{"formula": "TiVSi", "sg": "P4/nmm", "xc": "HSEsol", "remark": "doubtful: the cell is unstable against strain in DFT", "elastic constant C11 [GPa]": 213.2, "elastic constant C12 [GPa]": 227.4, "elastic constant C13 [GPa]": 94.86, "elastic constant C33 [GPa]": 410.5, "elastic constant C44 [GPa]": 116.4}
{"formula": "Ba2CaB2O6", "sg": "R-3m", "xc": "r2SCAN", "remark": "doubtful: the cell is unstable against strain in DFT", "elastic constant C11 [GPa]": 151.4, "elastic constant C12 [GPa]": 138.1, "elastic constant C13 [GPa]": 55.34, "elastic constant C33 [GPa]": 87.04, "elastic constant C44 [GPa]": 10.82}
{"formula": "Sc5CuS8", "sg": "F-43m", "xc": "PET-OMAD-S+D3(BJ) (machine-learned potential)", "elastic constant C11 [GPa]": 103.8, "elastic constant C12 [GPa]": 79.16, "elastic constant C44 [GPa]": -2.36}
{"formula": "SnPtGe", "sg": "F-43m", "xc": "PET-OMat-S (machine-learned potential)", "elastic constant C11 [GPa]": 111.2, "elastic constant C12 [GPa]": 91.14, "elastic constant C44 [GPa]": -3.18}
{"formula": "Zr2Ir3Ga2", "sg": "R-3m", "xc": "PET-OMat-S (machine-learned potential)", "remark": "doubtful: the cell is unstable against strain in DFT", "elastic constant C11 [GPa]": 236.4, "elastic constant C12 [GPa]": 136.4, "elastic constant C13 [GPa]": 114.4, "elastic constant C33 [GPa]": 248.5, "elastic constant C44 [GPa]": 2.70}
{"formula": "Mn2NiMoO6", "sg": "R3", "xc": "PBEsol", "remark": "doubtful: the cell is unstable against strain in DFT", "elastic constant C11 [GPa]": 95.54, "elastic constant C12 [GPa]": 77.93, "elastic constant C13 [GPa]": 86.90, "elastic constant C33 [GPa]": 228.5, "elastic constant C44 [GPa]": 7.17}
{"formula": "CaIn3", "sg": "Fm-3m", "xc": "LDA", "elastic constant C11 [GPa]": 40.02, "elastic constant C12 [GPa]": 48.83, "elastic constant C44 [GPa]": 11.44}
{"formula": "PdCuSi2", "sg": "P4/mmm", "xc": "MACE-MPA-0 (machine-learned potential)", "remark": "doubtful: the cell is unstable against strain in DFT", "elastic constant C11 [GPa]": 136.4, "elastic constant C12 [GPa]": 126.3, "elastic constant C13 [GPa]": 117.1, "elastic constant C33 [GPa]": 205.8, "elastic constant C44 [GPa]": -23.57}